{"formula": "CdMg2Zn2S2Te3", "sg": "Cm", "xc": "SOGGA", "E_mix (ref. CdZn₄S₂Te₃ and CdMg₄S₂Te₃, both Cm) [meV atom⁻¹]": 26.01}